## substitutional Mn atom in the topmost atomic layer of the stepped Ru(10$\bar{1}$5) surface
rev-vdW-DF2 results
Mn height above the topmost atoms of the clean surface: 0.05 Å
Mn offset from the lattice site: 0.07 Å
shortest Mn–Ru distance: 2.57 Å
Bader effective charge of Mn: 0.49 e
Δm of the slab: 3.0 Bohr magnetons
maximum host-atom displacement: 0.05 Å